- α-cristobalite SiO2(101) slab with single (Q3) silanols at a coverage of 4.9 nm⁻², reacted XeF2 (split into FHOXe (with OH from the slab, with no bond to the surface) and F (on Si)), θ = 0.61 nm⁻²: r2SCAN on r2SCAN+rVV10 geometries (remark: other products may be lower) vacuum-level shift upon adsorption (vs. the adsorbate-free surface) 0.34 eV